At the PBEsol on r2SCAN+rVV10 geometries level, the W/o-ZrO2/W stack in short circuit ((001)-oriented Pca2_1 film, (110)-oriented metal) (8 cation planes thick, bcc W strained to fit the film, abrupt single-domain model, polarization counted from cubic fluorite, with 1 O removed for each outermost cation at its top interface, polarized away from the top interface) (remark: the same calculation in HSE06 missed its lab check) shows an electron Schottky barrier height with polarization pointing away from the interface of 1.05 eV, an electron Schottky barrier height with polarization pointing toward the interface of 1.64 eV, a hole barrier height for polarization directed away from the interface of 2.80 eV and a hole barrier Φ_h at the interface with positive bound polarization charge of 2.22 eV.